{"formula": "Cu5Fe3", "sg": "P2/m", "xc": "PBEsol+DMFT", "largest paramagnetic-state d-shell local moment at long times [μB]": 2.277, "instantaneous d-shell moment (maximum over sites) [μB]": 2.557}
{"formula": "Cd2Co", "sg": "Fddd", "xc": "PBEsol+DMFT", "largest paramagnetic-state d-shell local moment at long times [μB]": 0.838, "instantaneous d-shell moment (maximum over sites) [μB]": 1.511, "QP mass enhancement": 2.651}
{"formula": "VNiCo4S8", "sg": "R3m", "xc": "PBEsol+DMFT", "largest paramagnetic-state d-shell local moment at long times [μB]": 1.559, "instantaneous d-shell moment (maximum over sites) [μB]": 1.921}
{"formula": "Sc3RhGaAl2SnGe", "sg": "Pm", "xc": "PBEsol+DMFT", "largest paramagnetic-state d-shell local moment at long times [μB]": 0.020, "instantaneous d-shell moment (maximum over sites) [μB]": 1.156, "QP mass enhancement": 1.009}
{"formula": "HfFe5B2", "sg": "Immm", "xc": "PBEsol+DMFT", "largest paramagnetic-state d-shell local moment at long times [μB]": 1.447, "instantaneous d-shell moment (maximum over sites) [μB]": 2.158}
{"formula": "FeCu2", "sg": "P21/m", "case": "+1.5% shear strain between [100] and [010]", "xc": "PBEsol+DMFT", "remark": "not the ground state", "largest paramagnetic-state d-shell local moment at long times [μB]": 2.217, "instantaneous d-shell moment (maximum over sites) [μB]": 2.537}
{"formula": "Fe2TiSr3O9", "sg": "P4/mmm", "xc": "PBEsol+DMFT", "largest paramagnetic-state d-shell local moment at long times [μB]": 3.740, "instantaneous d-shell moment (maximum over sites) [μB]": 3.902}
{"formula": "VSn2PtS8", "sg": "P2/m", "case": "-1.2% uniaxial strain along [100]", "xc": "PBEsol+DMFT", "largest paramagnetic-state d-shell local moment at long times [μB]": 0.995, "instantaneous d-shell moment (maximum over sites) [μB]": 1.930, "QP mass enhancement": 2.027}
{"formula": "Co5Ir", "sg": "P-62m", "case": "shear strain of +2.4% between the [1-100] and [0001] directions", "xc": "PBEsol+DMFT", "largest paramagnetic-state d-shell local moment at long times [μB]": 0.639, "instantaneous d-shell moment (maximum over sites) [μB]": 1.596, "QP mass enhancement": 1.842}
{"formula": "VHf3Se7Te", "sg": "P3m1", "xc": "PBEsol+DMFT", "largest paramagnetic-state d-shell local moment at long times [μB]": 1.199, "instantaneous d-shell moment (maximum over sites) [μB]": 2.131, "QP mass enhancement": 2.202}
{"formula": "SrCuMnGe2", "sg": "I-4m2", "xc": "PBEsol+DMFT", "largest paramagnetic-state d-shell local moment at long times [μB]": 3.144, "instantaneous d-shell moment (maximum over sites) [μB]": 3.372}
{"formula": "Fe3Mn", "sg": "Fm-3m", "xc": "PBEsol+DMFT", "largest paramagnetic-state d-shell local moment at long times [μB]": 1.895, "instantaneous d-shell moment (maximum over sites) [μB]": 2.662}
{"formula": "Ni2ZrGe", "sg": "P63/mmc", "case": "+1.6% equibiaxial strain in (0001)", "xc": "PBEsol+DMFT", "largest paramagnetic-state d-shell local moment at long times [μB]": 0.070, "instantaneous d-shell moment (maximum over sites) [μB]": 1.018, "QP mass enhancement": 1.216}
{"formula": "MnRh2Ga", "sg": "I4/mmm", "case": "on the lattice of VRh2Ga", "xc": "PBEsol+DMFT", "largest paramagnetic-state d-shell local moment at long times [μB]": 3.564, "instantaneous d-shell moment (maximum over sites) [μB]": 3.738}
{"formula": "Cu2HfZr2S8", "sg": "C2/m", "xc": "PBEsol+DMFT", "largest paramagnetic-state d-shell local moment at long times [μB]": 0.058, "instantaneous d-shell moment (maximum over sites) [μB]": 0.494, "QP mass enhancement": 1.025}
{"formula": "WV3CN2", "sg": "Imm2", "case": "-2.4% equibiaxial strain in (010)", "xc": "PBEsol+DMFT", "largest paramagnetic-state d-shell local moment at long times [μB]": 0.212, "instantaneous d-shell moment (maximum over sites) [μB]": 1.772, "QP mass enhancement": 1.277}